Q: What does transition-state theory on RPBE with r2SCAN+rVV10's prefactor give for a Cu self-adatom on Cu(111) with 25 at.% Pd in the outermost layer (remark: not checked against measurements; the added element's arrangement is assumed; only a scale, as the barrier is under 3 kT)?
A: The rate constant k_hop(250 °C) per path, easiest direction is 1.7e+11 s⁻¹ and the rate constant k_hop(400 °C) per path, easiest direction is 2.9e+11 s⁻¹.